Computed values

compound & method & remark & hop frequency per pathway in the easiest direction at 25 °C [s⁻¹] & hop frequency per pathway in the easiest direction at 100 °C [s⁻¹] & hop frequency per pathway in the easiest direction at 250 °C [s⁻¹] & hop frequency per pathway in the easiest direction at 400 °C [s⁻¹] \\
\hline
single Co adatom on C-covered Cu(100) (θ_C = 0.25 ML) & transition-state theory on PBEsol with r²SCAN+rVV10's prefactor & not checked against measurements; the added element's arrangement is assumed & 2000 & 150000 & 2e+07 & 3.1e+08 \\